{"formula": "Ga₃InSb₃As", "sg": "Cm", "xc": "TASK", "density of states within about 0.2 eV of the Fermi level [states/eV per atom]": 0.007}
{"formula": "CaPtSi", "sg": "P4/nmm", "xc": "LDA", "density of states within about 0.2 eV of the Fermi level [states/eV per atom]": 0.558}
{"formula": "β-MoB", "case": "+2.4% isotropic strain within the (100) plane", "xc": "PBEsol", "density of states within about 0.2 eV of the Fermi level [states/eV per atom]": 0.468, "mean Fermi velocity [10⁵ m/s]": 5.786, "energy relative to the unstrained cell [meV/atom]": 21.95, "mean in-plane stress, positive in tension [GPa]": 13.91}
{"formula": "CuIrCa₂N₂", "sg": "Pmmm", "xc": "PBEsol", "density of states within about 0.2 eV of the Fermi level [states/eV per atom]": 0.339, "shear modulus (Hill average) [GPa]": 57.06, "Young's modulus (Hill average) [GPa]": 147.1, "Drude plasma energy (mean over directions) [eV]": 4.236, "resistivity times mean free path, ρλ (mean over directions) [10⁻¹⁶ Ω m²]": 20.02, "Poisson's ratio (Hill average)": 0.289}